Within HSE06 + spin-orbit coupling, orthorhombic K2SiAs2 (space group Ibam) is found to have a number density of carriers of each sign without doping at 900 K of 4.7e+15 cm^-3. monoclinic TiZrPb2O6 (space group Cm) was studied in r2SCAN (remark: signs depend on the cell's orientation), where its electrooptic constant r53 equals 25.2 pm/V, its electrooptic constant r33 equals -11.9 pm/V, its electrooptic constant r11 equals 9.92 pm/V, its electrooptic constant r23 equals -7.75 pm/V, its electrooptic constant r13 equals 5.16 pm/V and its electrooptic constant r31 equals 4.70 pm/V. Within r²SCAN+rVV10, Cu2CdGeTe2Se2 (space group C2) is found to have an rms displacement of Se along the a axis at 298 K of 0.107 angstrom, an rms vibrational amplitude of Se in the b direction at 298 K of 0.111 angstrom and a u_rms of Se along c at 298 K of 0.109 angstrom. Within HSE06 + spin-orbit coupling, negative charge carriers (e⁻) in cubic Hf3GeO8 (space group P-43m) is found to have a thermopower at 300 K for a doping level of 1e+18 cm⁻³ of -607 μV/K, a thermopower at 300 K for a doping level of 1e+19 cm⁻³ of -410 μV/K, a thermopower at 300 K for a doping level of 1e+20 cm⁻³ of -219 μV/K and a thermopower at 300 K for a doping level of 1e+21 cm⁻³ of -74 μV/K.